Computed values

Task: estimate the DFT-LDA result for Sn2Ag (No. 12).
Answer: atomic volume 22.6 Å3/atom